crystal	symmetry	theory	calculated band-gap energy [eV]
ScAlSi	Cmcm	HSE06 hybrid DFT	0.00